Computed values

| Crystal | Case | Functional | Remark | Standard deviation of the full EPR spectrum due to In, Ga and H hyperfine splittings [mT] | Standard deviation of the full EPR spectrum due to In, Ga and H hyperfine splittings excluding the largest-contributing nucleus [mT] | Spin participation number divided by the number of atoms in the cell (N ≈ 170) |
|---|---|---|---|---|---|---|
| a-InGaZnO₄ | O vacancy (charge +1; the missing O was bonded to 1 In and 3 Zn; nearest metals Zn at 2.0 Å, In at 2.1 Å, Zn at 2.2 Å, Zn at 2.5 Å and Zn at 3.4 Å) | HSE06 on r2SCAN geometries | not checked against measurements; a learned potential made the glass; it may ionize in a larger cell; this form is never the stable one in HSE06 | 314.8 | 21.4 | 0.049 |